DFT results

InGaAl2N4 in I-42m
functional: DFT-PBEsol
calculated minimum direct band gap: 1.871 eV

CaRuO4F in C2/m
functional: DFT-PBEsol
remark: without LO-TO splitting
top zone-centre optical mode: 924 cm-1

BaSiP2O8 in C2/m, at 6 GPa
functional: BEEF-vdW
calculated band-gap energy: 5.88 eV

LuAl in Pm-3m, -0.8% uniaxial strain along [001]
functional: optB86b-vdW
electronic density of states near the Fermi level (within about 0.2 eV): 0.410 states/eV per atom
avg. Fermi velocity vF: 6.367 10⁵ m/s
total energy per atom referenced to zero strain: 0.091 meV per atom
uniaxial normal stress (compression negative): -0.268 GPa